[r²SCAN shifted to the HSE06 gap] monoclinic Ra(OH)₂·H₂O in P2₁/m: long-wavelength index of refraction = 1.63, electronic part of the relative permittivity (ε_el) = 2.66, refractive index at a wavelength of 589 nm = 1.65, Δn(λ → ∞) = 0.043, double refraction for 589 nm light = 0.046, Abbe number = 60